Calculated properties

compound, symmetry, system, functional, result
Ag7Pd, Fm-3m, -, DFT-HSE06, theoretical bandgap energy 0.00 eV
VRhGe, F-43m, on the lattice of VCoGe, CAM-B3LYP, theoretical minimum direct energy gap 4.478 eV